Calculated properties

Q: What does DD-PBE0 on HSE06 geometries give for Cu on Zn's site in wurtzite ZnO (P63mc) (charge 0, spin 1/2, about Cs symmetry, nucleus: Zn with 4 O at 1.97 Å, 3.23 Å from the atom with the most spin) (remark: its structure isn't quite that of the measured centre; the isotropic part lacks core polarization)?
A: The isotropic hyperfine coupling constant of ⁶⁷Zn is 0.69 MHz and the axial hyperfine parameter b(⁶⁷Zn) (where A∥ = a + 2b) is 0.32 MHz.

Task: estimate the r2SCAN on HSE06 geometries result for the Au_{Ga} defect in IGZO (No. 10) (Ga and Zn ordered in rows, charge +1, spin 1/2, about Cs symmetry, nucleus: Zn with 4 O at 1.95 to 2.00 Å, 2.0 Å from the atom with the most spin, mean of 2 alike) (remark: the isotropic part lacks core polarization).
Answer: isotropic hyperfine coupling constant of ⁶⁷Zn -12.2 MHz and axial hyperfine parameter b(⁶⁷Zn) (where A∥ = a + 2b) 2.57 MHz